Crystal & Case & Functional & Greatest force pulling the SiF3 back [eV/Å] & Rise of the SiF3 at the greatest force [Å] & Angle of its flight from the normal (as the SiF3 comes clear) [degrees] & Kinetic energy of its lateral motion (as the SiF3 comes clear) [eV] & Kinetic energy of its rotation and vibration (as the SiF3 comes clear) [eV] & Kinetic energy of the slab (as the SiF3 comes clear) [eV] \\
\hline
pristine Si(100) in the p(2×2) buckled-dimer reconstruction after an uptake of 6.8 HF nm⁻² & recoil ejection of SiF3 from the surface, SiF$_{3}$ group with 1 Si–Si back-bond and its Si at 1.17 Å below the outermost atom, launched as a whole with 4.895 eV along the outward normal, 1.18 nm² surface cell, T = 0 K, single trajectory & r2SCAN molecular dynamics & 2.29 & 0.88 & 21 & 0.06 & 0.06 & 0.48 \\